{"compound": "WMoS3Se", "space_group": "P3m1", "system": "+2.4% biaxial strain in the (0001) plane", "method": "LAK", "CBM effective mass [m_e]": 0.40}
{"compound": "orthorhombic Si2P2O", "space_group": "Cmc21", "system": "biaxially strained by -1% in the (001) plane", "method": "MACE-MPA-0 (machine-learned potential)", "strain energy [meV/atom]": 1.583, "half-trace of the in-plane stress tensor (compression negative) [GPa]": -1.373}
{"compound": "RbNaTa2O6", "space_group": "P4/mmm", "method": "DFT (PBE)", "remark": "doubtful", "orientationally averaged effective hole mass (harmonic average) [m_e]": 1.573}
{"compound": "Co3Ge2", "space_group": "P-6m2", "system": "+1.5% uniaxial strain along [0001]", "method": "DFT-LDA", "density of electronic states g(E) within roughly 0.2 eV on either side of the Fermi level [states/eV per atom]": 1.081, "spin polarization near the Fermi level [%]": -33.31, "largest local spin magnetic moment μ_spin [μB]": 0.565}